Simulation summary

HgGa2O4 (Fd-3m) by HSE06 => theoretical bandgap 2.18 eV
I-copper tungsten selenide by HSE06 => theoretical bandgap 1.97 eV